{"compound": "AlBO3", "space_group": "P213, no. 198", "method": "r²SCAN", "minimum coincidence cell area A_min on Si(001) (misfit ≤ 2%) [Å²]": 30, "epitaxial strain on Si(001) (best simple match) [%]": 0.5}
{"compound": "BaGeMgO4", "space_group": "I-4, no. 82", "method": "r²SCAN", "V/N [Å³/atom]": 16.3}